[PBEsol ΔSCF on r²SCAN+rVV10 geometries] amorphous Al2O3 with 7.2 F per nm², surface Al atom (bonded to 4 O; 2.7 Å below the surface's top heavy atom) (remark: its lab check passed, but had no case like this; one small patch, and a learned potential made the glass; the surface is metastable, as it has a lower form; its calibration, in a metal, may not carry over): Al 2p3/2 XPS binding energy on the vacuum scale with single-line experimental calibration = 81.28 eV